First-principles data

[HSE06 hybrid DFT] Al7BN8 (space group #8), Gd dopant on an Al site, ordered compound, not a random alloy, Wyckoff site 4b, 4 × N at d_avg = 1.90 Å: nearest-neighbor Gd-N distance (charge state -2) = 2.21 Å, off-center displacement of Gd (charge state -2) = 0.11 Å